{"compound": "substitutional Ni on the S site in freestanding 2H-MoS₂ monolayer", "method": "dielectric-dependent range-separated hybrid r²SCAN", "remark": "such values missed their lab check", "transition level above valence band (+1/0) [eV]": 0.50, "transition level below conduction band (+1/0) [eV]": 2.25, "transition level relative to the vacuum level (+1/0) [eV]": -6.16, "transition level above valence band (0/-1) [eV]": 2.25, "transition level below conduction band (0/-1) [eV]": 0.50, "transition level relative to the vacuum level (0/-1) [eV]": -4.41}
{"compound": "4H-silicon carbide", "system": "Fᵢ-B_C complex, lowest formation energy configuration for each q", "method": "DFT-HSE06", "remark": "not checked against measurements", "transition level above valence band (+1/0) [eV]": 0.58, "pressure coefficient of the transition level's height above the valence band (+1/0) [meV/GPa]": 5, "pressure coefficient of the transition level's depth below the conduction band (+1/0) [meV/GPa]": -2}
{"compound": "zinc-blende GaP", "space_group": "F-43m", "system": "Ru on Ga's site, net spin 0 μB at charge +1 and 1 μB at charge 0", "method": "DD-r²SCAN", "transition level above valence band (+1/0) [eV]": 0.86, "transition level below conduction band (+1/0) [eV]": 1.49}
{"compound": "aluminum nitride (AlN)", "system": "point defect C_N", "method": "DD-RSH-CAM", "remark": "an unsure finite-size correction; a charge may not be stable; this method missed its lab check", "transition level above valence band (+5/+4) [eV]": 0.76, "transition level below conduction band (+5/+4) [eV]": 5.64}